First-principles data

Formula; Space group; System; Functional; Remark; Result
ZrTa8AlC6; P-6m2; +0.8% equibiaxial strain in (0001); PBEsol; -; "density of states N(E) averaged over approximately E_F ± 0.4 eV 0.398 states/eV per atom; elastic strain energy 2.683 meV per atom; mean in-plane stress σ_∥ (positive = tensile) 4.074 GPa"
Ru2CoPdSi8; R3m; pressurized to 6 GPa; PBEsol; -; density of states N(E) averaged over approximately E_F ± 0.4 eV 0.344 states/eV per atom
Sn3Cd3SeS2Te3; Cm; -; rVV10; -; density of states N(E) averaged over approximately E_F ± 0.4 eV 0.154 states/eV per atom
Ga6PNAs3Sb; Cm; +1% biaxial strain in the (010) plane; r2SCAN; -; density of states N(E) averaged over approximately E_F ± 0.4 eV 0.072 states/eV per atom
W5MoN6; P-6m2; at 10 GPa; RPBE; -; density of states N(E) averaged over approximately E_F ± 0.4 eV 0.515 states/eV per atom
ordered W0.25Mo0.75Te2; Pm; -2% equibiaxial strain in (001); PBE+D3(BJ); -; "density of states N(E) averaged over approximately E_F ± 0.4 eV 0.337 states/eV per atom; elastic strain energy 9.470 meV per atom; mean in-plane stress σ_∥ (positive = tensile) -2.860 GPa"
W2Mo2SeTe7; Pm; -1% biaxial strain in the (001) plane; rev-vdW-DF2; -; density of states N(E) averaged over approximately E_F ± 0.4 eV 0.292 states/eV per atom
Chevrel-phase BaMo6S8; -; -; PBEsol; -; density of states N(E) averaged over approximately E_F ± 0.4 eV 0.550 states/eV per atom
TiMo2ReS8; P3m1; -; r2SCAN; -; "density of states N(E) averaged over approximately E_F ± 0.4 eV 0.254 states/eV per atom; spin polarization around the Fermi energy 38.83 %; largest on-site spin moment 0.622 μB"
WCoNi2; Pmmm; -; LDA (VWN); not the ground state; "density of states N(E) averaged over approximately E_F ± 0.4 eV 1.234 states/eV per atom; largest on-site spin moment 0.001 μB"
Pt8Ge3Si; P-6m2; -; LDA; -; density of states N(E) averaged over approximately E_F ± 0.4 eV 0.445 states/eV per atom
Nb4VSi; P4/mcc; -; PBEsol; -; density of states N(E) averaged over approximately E_F ± 0.4 eV 1.127 states/eV per atom
Hf8C3N3; Cm; Cm atomic arrangement with 67% mixed pairs; r2SCAN; -; "density of states N(E) averaged over approximately E_F ± 0.4 eV 0.405 states/eV per atom; E − E(C2/m order, 33% unlike pairs) -21.16 meV per atom"
RuCuAl4; P4/nmm; -2% equibiaxial strain in (001); PW91; -; "density of states N(E) averaged over approximately E_F ± 0.4 eV 0.432 states/eV per atom; mean in-plane stress σ_∥ (positive = tensile) -2.377 GPa"
VCrMo4N6; P3m1; -; LDA; -; density of states N(E) averaged over approximately E_F ± 0.4 eV 0.559 states/eV per atom
NbZrTa2Si8; Amm2; -; optB88-vdW; -; density of states N(E) averaged over approximately E_F ± 0.4 eV 0.415 states/eV per atom